| compound | space group | case | theory | remark | result |
|---|---|---|---|---|---|
| zinc-blende ZnS | - | migration of the tantalum interstitial, charge state +2, unpaired electrons: 3 | HSE | If the spin changes on the way, to 1 unpaired electrons, the barrier in r2SCAN could be as low as 1.21 eV; If the spin changes on the way, to 1 unpaired electrons, the barrier in HSE06 could be as low as 1.48 eV; this method missed its lab check | migration barrier (in all three dimensions) 1.65 eV |
| K2RuONI5 | Pnma | K migration by the vacancy mechanism, charge: 1, path: the easiest | r2SCAN+rVV10 on a learned potential's paths | - | migration barrier 0.62 eV |
| zinc-blende ZnTe | - | migration of the palladium interstitial, charge state 0 | RPA+ on r2SCAN's orbitals | this method missed its lab check | migration barrier (in all three dimensions) 0.20 eV |
| Ge | - | N migration by the interstitial mechanism, diamond-cubic, charge +1 | RPA+ on r2SCAN's orbitals | The final single points moved r2SCAN's barrier by -0.13 eV, so it depends on the k-points, or on which electronic state a run finds; r2SCAN's gap at that k-point is only 0.19 eV in one structure, and the RPA is unsure at small gaps | migration barrier (in all three dimensions) 0.67 eV |
| bixbyite In2O3 | - | migration of the indium vacancy, charge state -3 | CCSD(T) embedded in RPA+ | not checked against measurements | migration barrier (one hop, over the second shortest distance, 3.37 Å) 2.17 eV |
| θ-Al2O3 | C2/m, #12 | migration of the gallium interstitial, charge state +3 | HSE | - | migration barrier (along [0 1 0]) 0.67 eV |
| chalcopyrite Ga0.5Al0.5P | - | migration of the aluminum vacancy, ion charge: 3, path: the easiest | HSE06 on a learned potential's paths | - | migration barrier 1.81 eV |
| 4H-SiC | - | migration of the cobalt interstitial, charge state +1, unpaired electrons: 2 | r²SCAN | this method missed its lab check | migration barrier (within the (0 0 1) plane) 1.98 eV |
| ordered crystalline ZnGaInO4 | - | migration of the nitrogen interstitial, charge state -1 | r²SCAN | this method missed its lab check | migration barrier (along [0 1 0]) 1.14 eV |
| rutile SnO2 | - | migration of the nickel interstitial, charge state +2, unpaired electrons: 2 | RPA+ on r2SCAN's orbitals | By the program's test, r2SCAN's top is a crossing of two electronic states, and not a smooth saddle; this method missed its lab check | migration barrier (along [0 0 1]) 0.78 eV |
| β-Ga2O3 | - | migration of the gallium vacancy, charge state -3 | RPA+ on HSE06's orbitals | In 90 sites r2SCAN's value is 1.57 eV, so it may not be converged with the cell's size; r2SCAN's value in the smaller cell, where this and the later corrections are taken, differs from the larger cell's by 0.43 eV; not checked against measurements | migration barrier (one hop, over the shortest distance, 3.04 Å) 1.16 eV |
| zircon-type HfSiO4 | - | Vac_O-mediated N_O diffusion, charge state +1 | RPA+ on HSE06's orbitals | In r2SCAN a form with the empty site further from the guest, or the host further rearranged, lies up to 0.4 eV below the lowest compact form; this method missed its lab check | migration barrier (along [1 0 0]) 2.26 eV |
| GeO2 | P42/mnm | Ag migration by the interstitial mechanism, rutile, charge +1 | r²SCAN | - | migration barrier (along [0 0 1]) 0.16 eV; upper bound on the migration barrier (in all three dimensions) 1.57 eV |
| wurtzite BeO | - | migration of the oxygen vacancy, charge state +2 | RPA+ on r2SCAN's orbitals | not checked against measurements | migration barrier (one hop, over the second shortest distance, 2.69 Å) 2.50 eV |
| GaN | P63mc | Al migration by the vacancy mechanism, wurtzite, on Ga's site, paired with a vacancy of Ga, charge -3 | r²SCAN | - | migration barrier (within the (0 0 1) plane) 2.23 eV; top of the highest hop in which the guest moves 2.23 eV; upper bound on the migration barrier (in all three dimensions) 2.75 eV |
| diamond-cubic Si | Fd-3m, #227 | migration of the sulfur interstitial, charge state 0 | r²SCAN | - | migration barrier (in all three dimensions) 1.48 eV |